1. a-Si$_{3}$N$_{4}$ with 4.3 NH$_{2}$/nm² and 4.3 NH/nm², etch step (*N)3SiF + H2O(g) → (*N)2SiF(OH) + *NH (H2O breaking the Si-N back bond), Si site with initial bond lengths Si-F 1.61 Å and Si-N 1.74, 1.74, 1.75 Å, breaking the 1.74 Å bond, 1.16 nm² cell: HSE06-D3(BJ)//r2SCAN+rVV10 (remark: r2SCAN+rVV10 missed its lab check on barriers; a lower path may exist; its edge-sharing tetrahedra may be unusually reactive; one patch of a glass that a learned potential made; one site of one small amorphous model; the surface is metastable, as it has a lower form) E(TS) − E(adsorbed reactants) 2.24 eV, ΔE‡ measured from the separated reactants 1.66 eV, ΔE‡_rev 2.30 eV
2. HfO$_{2}$(001) (monoclinic, clean surface), surface O atom (bonded to H and 2 Hf; donating an H bond to Br; 0.1 Å above the adsorbate-free surface's top heavy atom) beside reacted HBr (split into Br (on Hf) and H (on O)), coverage = 0.95/nm2: r2SCAN on r2SCAN+rVV10 geometries (remark: the surface is metastable, as it has a lower form; other products may be lower) Bader charge on O in the ground state -1.32 e, atoms-in-molecules (AIM) charge on O with the core vacancy present and its charge counted -0.81 e
3. clean Si(001)-(2×1) surface, reaction GeH3SiH3(g) → GeH3* + SiH3* (dissociative adsorption; the two halves go to opposite ends of two neighbouring dimers) at whichever two nearby dimer atoms give the lowest path (bare Si and bare Si), surface cell area 2.36 nm²: transition-state theory on HSE06-D3(BJ)//r2SCAN+rVV10 (remark: r2SCAN+rVV10 missed its lab check on barriers; other bonds change too) log rate (base 10, s⁻¹ per free site) with the gas at 1 Torr as the initial state, at 400 °C 4.0, log rate (base 10, s⁻¹ per free site) with the gas at 1 Torr as the initial state, at 600 °C 3.5, log rate (base 10, s⁻¹ per free site) with the gas at 1 Torr as the initial state, at 800 °C 3.3, log rate (base 10, s⁻¹ per free site) with the gas at 1 Torr as the initial state, at 1000 °C 3.1, log10(k/s⁻¹) from the adsorbed state at 400 °C 8.8, log10(k/s⁻¹) from the adsorbed state at 600 °C 9.7
4. NH2 adsorbed on bare α-quartz SiO2(0001), closed by siloxane bridges, coverage 0.70 per nm², intact: HSE06-D3//r2SCAN+rVV10 (remark: not checked against measurements) ΔE$_{ads}$ (negative means binding) -0.16 eV
5. an isolated pair of neutral Zr and Cs atoms, lowest electronic state found, spin-unrestricted: scalar-relativistic r2SCAN ⟨S²⟩ at 2.4 Å 3.79, ⟨S²⟩ at 2.6 Å 8.75, ⟨S²⟩ at 2.8 Å 8.75, ⟨S²⟩ at 3 Å 3.84
6. 2-atom W cluster on W(110), with half a layer of O in threefold hollows (2×1), lowest-energy isomer located, incl. any surface reaction: r2SCAN+rVV10 (remark: this method missed its lab check; it reacts with the surface, and a lower structure may well be missing) binding energy per atom relative to isolated adatoms (positive = bound) 0.84 eV, energy per atom relative to the bulk metal 1.69 eV, E$_{b}$/n relative to isolated gas-phase atoms (positive = bound) 6.66 eV
7. a shorted capacitor of wurtzite Al0.67Sc0.33N (0001) between Pt(111) electrodes, 10 cation planes thick, ordered alloy with zigzag chains of the rarer cation, fcc Pt strained to fit the film, abrupt single-domain model: spin-polarized r2SCAN+rVV10 on geometries relaxed without spin (remark: the same calculation in HSE06 missed its lab check) Schottky barrier for electrons Φ$_{Bn}$ (P away from the contact) 1.88 eV, φ$_{Bn}$ at the interface where P points from the film into the electrode 2.20 eV, Φ$_{p}$ (P pointing away from the interface) 1.46 eV, p-type SBH (polarization into the interface) 1.14 eV
8. NH$_{3}$-assisted aqueous-phase reaction Ge(GeH$_{3}$)(OH)$_{2}$-GeH$_{3}$ + H2O (Ge–Ge cleavage, Ge cluster model), 3 extra explicit H2O, [etchant] = 1 M, associative pathway: LC-ωPBE-D3(BJ)/SMD//B3LYP-D4 (remark: this method missed its lab check; in ωB97M-V/SMD it lies below a neighboring minimum, so is no barrier from that side) ΔG$_{TS1}$ referenced to the separate reactants (Ge–O bond making and H transfer, T = 25 °C) 54.2 kJ/mol
9. perovskite BaTiO3 with 1 Sc for Ti and 1 Ta for Ti in 8 formula units, lowest arrangement found, stress-free, space group Cm: DD-PBE0 on r2SCAN+rVV10 geometries (remark: not checked against measurements) calculated energy gap 3.6 eV
10. amorphous In-Zn oxide (In:Zn = 1:2), O atom (bonded to 1 In and 3 Zn; 2.90 Å from the defect) at an O vacancy (charge 0; the missing O was bonded to 2 In and 2 Zn; nearest metals Zn at 1.7 Å, In at 1.8 Å, In at 2.1 Å, Zn at 2.9 Å and Zn at 3.5 Å): DFT-r2SCAN (remark: such values missed their lab check; a learned potential made the glass; it may ionize in a larger cell; the sign means little, as η is near 1) C_Q(¹⁷O) -2.83 MHz, quadrupolar asymmetry parameter η$_{Q}$ 0.94
11. Si$_{2}$H$_{6}$* → SiH$_{3}$SiH$_{2}$* + H* on Ru(0001) already carrying 11.8 × 10¹⁴ O adatoms/cm², 1.02 nm² surface supercell: rev-vdW-DF2 (remark: this method missed its lab check on clean surfaces' barriers; it may split as it lands) activation energy from the adsorbed reactant 0.06 eV
12. InGaZnO$_{4}$ with an amorphous structure, O atom (bonded to 2 In and 2 Zn at 2.00 to 2.20 Å), melt-quench model no. 1, without defects: HSE06 on r2SCAN geometries (remark: such values missed their lab check; a learned potential made the glass) C_Q(¹⁷O) -1.92 MHz
13. gaseous Cu(acac)(N2), name: (acetylacetonato)(dinitrogen)copper: PBE0-D3(BJ)//ωB97X-D3(BJ) (remark: not checked against measurements; an electronic state is unsure) ionisation energy (vertical) 7.84 eV
14. e + MoO(OH)$_{2}$ → O + Mo(OH)$_{2}$+ + 2e (dissociative ionization, gas phase): PBE0-D3(BJ)//ωB97X-D3(BJ) (remark: not checked against measurements; a ground state's spin is unsure) thermochemical onset at 0 K 13.60 eV
15. reaction CHCHC(C)O* + O* → CCHC(C)O* + OH* on the Mo(321) surface: rev-vdW-DF2 TS C···H distance (bond cleavage) 1.55 Å, length of the forming H-O bond in the transition state 1.25 Å, abs(ν$_{imag}$) at the TS, rigid slab 1506 1/cm, q$_{ads}$(TS), net Bader charge -3.21 e, E$_{ZPE}$(TS) − E$_{ZPE}$(IS) -0.12 eV
16. gaseous CFBr3⁻, doublet, anion of: tribromofluoromethane: ωB97X-D3(BJ) Hirshfeld atomic charge of C -0.04 e, Hirshfeld atomic charge of F -0.10 e, Hirshfeld q$_{min}$(Br) -0.56 e, most positive stockholder (Hirshfeld) charge of any Br atom -0.15 e, Hirshfeld spin population on the C atom 0.41, Hirshfeld spin population on the F atom 0.04
17. cleavage of the Ta–O bond by NH$_{3}$ in water for the TaO(OH)$_{2}$-OTaO(OH)$_{2}$ cluster model of Ta$_{2}$O$_{5}$, 3 additional explicit H₂O, etchant at 1 mol L⁻¹, path starting with binding of the new group at the metal center: r2SCAN-D4/SMD//B3LYP-D4 (remark: this method missed its lab check; the metal has fewer neighbors than in many solids, so may react far more easily than its film; the metal may hold too few waters; ωB97M-V's barriers on metals are below measured ones; forms with a further bridge, which can be much lower, were left out) effective activation Gibbs energy at 25 °C (maximum rise above the lowest preceding minimum, reactants included) 68.3 kJ/mol, common logarithm of the transition-state theory (TST) rate per bond per second in 1 molar etchant at 25 °C 0.8
18. Si0.5Ge0.5(100)-(2×1), with one Cl on each dimer atom, 1.23 nm² cell: r2SCAN+rVV10 (remark: one random arrangement of the alloy) E$_{VBM}$ − E$_{vac}$ for the upper half of the slab -6.29 eV, E$_{LUMO}$ − E$_{vac}$ for the upper half of the slab -5.00 eV
19. SiGe (space group F-43m) doped with 2.2×10²⁰ cm⁻³ N occupying 0.926% of the Si sublattice, ordered alloy, periodic dopants in charge state q = 0, undoped lattice parameters from r2SCAN, w/o SOC: TASK on r2SCAN geometries (remark: not checked against measurements; other states lie between the host-like edges) calculated doping-induced band gap change between the host-like band edges 0.030 eV
20. thermal atomic layer deposition of iridium on Ir(211) from the CpIr(CO)₂ precursor and NH$_{3}$ co-reactant, doses: 10 Pa for 2 s then 100 Pa for 10 s, with 5 s purges: a mean-field microkinetic model on RPBE//rev-vdW-DF2 (worse than guessing on published processes) (remark: this model missed its lab check; every site acts as a step edge in the model; the precursor already loosens a ligand as it lands; the model has no sink for the precursor's carbon, so any that stays limits growth; self-limited growth, with solid C favoured; not yet steady) net number of Ir atoms deposited per unit area per cycle at 200 °C 0.26 atoms/nm²
21. amorphous In-Ga-Zn-O (In:Ga:Zn = 4:1:1), O atom (neighbours Ga at 1.84 Å (which has 4 O), In at 2.08 Å (5 O), In at 2.14 Å (5 O), Zn at 2.32 Å (5 O); 2.85 Å from the defect) at an O vacancy holding two H (charge 0; as two H on metals; the missing O was bonded to 2 In, 1 Ga and 1 Zn; nearest metals Ga at 2.0 Å, In at 2.4 Å, Zn at 2.4 Å, In at 2.5 Å and In at 3.2 Å): DFT-r2SCAN (remark: not checked against measurements; a learned potential made the glass; with the core hole its sign may differ) initial-state oxygen 1s core-electron binding energy minus its mean value in the film without defects 0.66 eV, O 1s BE shift (initial state only, same atom, defective minus pristine) 0.54 eV
22. dissociative ionization of gaseous Mo(NH$_{2}$) to Mo + NH$_{2}$⁺ + 2 e⁻ by electron impact: r2SCAN-D4//ωB97X-D3(BJ) (remark: not checked against measurements; a structure keeps a stray imaginary mode) thermochemical onset at 0 K 13.68 eV
23. free-standing Hf$_{0.5}$Zr$_{0.5}$O$_{2}$ slab (parent phase: monoclinic P21/c, orientation: (-111), cation layers: 5), Hf and Zr on alternating planes, each surface covered with 6 H$_{2}$O per 44 Å² cell: one-shot HSE06 on r2SCAN+rVV10 orbitals and geometries (remark: not checked against measurements) formation energy relative to monoclinic P21/c bulk and gas-phase H$_{2}$O at 0 K -186.5 meV per cation
24. gaseous HNCO, name: isocyanic acid: binary-encounter-Bethe (BEB) theory on Hartree-Fock orbitals with an ωB97M-V threshold (remark: not checked against measurements) Maxwellian electron-impact ionization rate coefficient at T$_{e}$ = 2 eV 4.2e-17 m³/s, Maxwellian electron-impact ionization rate coefficient at T$_{e}$ = 3 eV 4.5e-16 m³/s, Maxwellian electron-impact ionization rate coefficient at T$_{e}$ = 5 eV 3.7e-15 m³/s, Maxwellian electron-impact ionization rate coefficient at T$_{e}$ = 10 eV 2.4e-14 m³/s
25. gas-phase dissociative ionization e⁻ + ScMe2(OH) → ScMe(OH)⁺ + CH3 + 2 e⁻: ωB97M-V//ωB97X-D3(BJ) (remark: not checked against measurements) thermochemical onset at 0 K 8.95 eV
26. amorphous Al$_{2}$O$_{3}$ surface with an OH density of 7.2 nm⁻², reaction O-[C4H12NSi]* + MoO2Cl2 → O-MoOCl2(O[C4H12NSi])* at a full inhibitor layer of bis(dimethylamino)dimethylsilane (bound by SiMe2(NMe2)2 + H* → SiC4H12N* + C2H7N; 1.8 per nm²), less one molecule per cell,, 1.11 nm² surface unit cell: ωB97M-V//r2SCAN+rVV10 (remark: not checked against measurements; an unconfirmed saddle; one patch of a glass that a learned potential made; other bonds change too; the slab has a lower form) transition-state energy referenced to the reactants at infinite separation -0.22 eV, E$_{TS}$ − E$_{IS}$, with the adsorbed state as initial state (IS) 1.18 eV
27. the gas-phase dissociative electron attachment e⁻ + ZnH(NH2) → ZnH + NH2⁻: CCSD(T)//ωB97X-D3(BJ) (remark: not checked against measurements) thermochemical onset at 0 K 3.02 eV
28. wurtzite-structure AlN with 41.7% of its cation sites occupied by Er, fully relaxed, single Al$_{28}$Er$_{20}$N$_{48}$ SQS, single domain: DFT-r2SCAN (remark: not checked against measurements) elastic stiffness coefficient c11 (Voigt notation) 241 GPa, elastic stiffness coefficient c12 (Voigt notation) 125 GPa, elastic stiffness coefficient c13 (Voigt notation) 123 GPa, elastic stiffness coefficient c33 (Voigt notation) 201 GPa, elastic stiffness coefficient c44 (Voigt notation) 75 GPa
29. hydroxylated MgO(111), with 13.1 bridging OH per nm², band of the rock of CH3 bonded to Si (mixed with the antisymmetric Si-C stretch of CH3 bonded to Si; the 3rd highest in wavenumber of 3 such; 2 modes per cell) at the reacting site after the step O-H* + SiMe3(NMe2) → O-SiMe3* + HNMe2, 0.9 nm² supercell: DFT-PBEsol (remark: such values missed their lab check in r2SCAN+rVV10; the product may have lower forms) ω$_{harm}$ (intensity-weighted mean) 626 1/cm
30. AlCl3 adsorbed on bare Ge(111), with adatoms and rest atoms (2×2), coverage 0.60 per nm², intact: r2SCAN+rVV10 (remark: this method missed its lab check) adsorption energy with respect to 1/2 Al$_{2}$Cl$_{6}$(g) -0.93 eV
31. hydroxylated rutile SnO2(110), with 4.7 terminal OH and 4.7 bridging OH per nm², inhibitor layer of butanethiol (bound by BuSH + OH* → C4H9S* + H2O), 1.29 nm² surface unit cell: r2SCAN+rVV10 (remark: this method missed its lab check on layers' densities and losses; this layer may not form) ΔE per molecule added, θ = 0 → 0.8 nm⁻² -0.26 eV, ΔE per molecule added, θ = 0.8 → 1.6 nm⁻² -0.32 eV, ΔE per molecule added, θ = 1.6 → 2.3 nm⁻² -0.14 eV, ΔE per molecule added, θ = 2.3 → 3.1 nm⁻² -0.11 eV, ΔE per molecule added, θ = 3.1 → 3.9 nm⁻² 0.57 eV
32. the reaction CH2CHC* → CHCHC* + H* on Co(0001): optB88-vdW//rev-vdW-DF2 (remark: the same calculation in rev-vdW-DF2 missed its lab check) activation energy from the adsorbed reactant 0.50 eV